We ran HSE06 on BaLiIn3 [I-4m2] and found that its formation energy is -0.45 eV per atom.
When hexagonal TiAg2 [P6/mmm, No. 191] is calculated with optB88-vdW, the volume is 17.3 Å³ per atom.
When orthorhombic ScPdAg [Cmcm, No. 63] is calculated with PBEsol, the bulk modulus is 120 GPa.
We ran PBEsol on rhombohedral Li4RaSb2 [R-3m, No. 166] ((0001) biaxial strain, ε_∥ = +1%, ε_⊥ = 0) (remark: without LO-TO splitting) and found that its highest zone-center phonon frequency is 351 cm⁻¹.
We ran HSE12+SOC on orthorhombic WTiSiGe3 [Amm2, No. 38] and found that its density of states within about 0.2 eV of the Fermi level is 0.285 states/eV per atom.
We ran r²SCAN-L on rhombohedral In3GaP3Sb [R3m, No. 160] and found that its mean electron effective mass is 0.05 electron masses.
We ran r2SCAN on rhombohedral SrCu [R-3m, No. 166] (-3% axial strain along [0001] at fixed cross-section) and found that its mean distance to the nearest neighbour is 2.820 Å, its shortest distance from Sr to its first shell of neighbours is 3.165 Å and its longest distance from Sr to its first shell of neighbours is 3.173 Å.
When NbAg2Cu [P4/mmm] is calculated with LDA (remark: doubtful: it includes the strain energy of another functional's geometry), the formation energy is 0.56 eV per atom.